Calculated properties

## V_O with added F near the a-SiO2/a-InGaZnO4 interface, 0.1 Å into the amorphous SiO2 from interface 2
r2SCAN results
remark: one site in one model; a nearby site is lower; a lower state of another sort isn't counted; not checked against measurements
fluorine binding energy with respect to interstitial F 3.8 Å into amorphous SiO2 (positive = bound), Fermi level at the valence-band maximum of amorphous InGaZnO4: 4.10 eV
binding energy versus interstitial F 3.8 Å into amorphous SiO2, positive if bound, E_F at the center of the a-InGaZnO4 band gap: 4.10 eV